V3Mo2B6 (space group Cmmm) by DFT (r2SCAN) -> mean atomic volume 9.2 Å^3/atom
tetragonal Sc2ZnGa8 (space group P4/mmm, tetragonal) by DFT (r2SCAN) -> real dielectric function ε_1(633 nm) -14, optical dielectric constant (imaginary part, 633 nm) 33
orthorhombic Ho3Ag4Sn4 (space group Immm, orthorhombic) by DFT (r2SCAN) -> minimum Ag–Sn interatomic distance 2.72 Å, minimum Ho–Sn interatomic distance 3.18 Å, minimum Ho–Ag interatomic distance 3.23 Å
La3IrPd2Sn3 (space group P-62m), 193Ir Mössbauer spectrum by DFT (r2SCAN) -> isomer shift (IS) at the Ir site relative to Ir metal -0.11 mm/s
hexagonal La10Ga3Ge3 (space group P-62m, hexagonal) by DFT (r2SCAN) -> plasma energy 1.50 eV, v_F,rms 2.27 ×10⁵ m/s, product of electrical resistivity ρ and carrier mean free path λ 55.8 ×10⁻¹⁶ Ω m², ħω_p,min 1.47 eV, maximum plasma frequency 1.58 eV, electrical resistivity times electron mean free path (ρ·λ) for transport along the best axis 50.4 ×10⁻¹⁶ Ω m²
cubic CuIn2 (space group Fm-3m, cubic) by DFT (r2SCAN) -> formation energy per atom -0.08 eV per atom
monoclinic K5TaO5 (space group C2/c, monoclinic) by DFT (r2SCAN) -> band gap E_g neglecting spin-orbit coupling (r2SCAN) 3.18 eV
Na6IrO6(O2) (space group P-1), 193Ir Mössbauer spectrum by DFT (r2SCAN) -> isomer shift (IS) at the Ir site relative to Ir metal 1.67 mm/s
Hg3Sb2At2 (space group P-1) by r2SCAN+rVV10 -> mean atomic volume 34.4 Å^3/atom
Ba2Au2In (space group Cmmm) by DFT (r2SCAN) -> unscreened Drude plasma frequency ħω_p 4.03 eV, unscreened plasma energy (minimum over polarisation directions) 3.70 eV, lowest plasmon energy 8.12 eV, LSPR quality factor −ε′/ε″ (λ = 633 nm) 0.15, solar absorptivity of the opaque material 44 %, visible light transmission (VLT) through a 10 nm film 40 %
rhombohedral Na4Hf2Ge3O12 (space group R-3c, rhombohedral) by DFT (r2SCAN) -> electron band mass 0.47 m_e
tetragonal Sc12TiAl3 (space group P4/mmm, tetragonal) by DFT (r2SCAN) -> DOS at the Fermi level 0.87 per eV per atom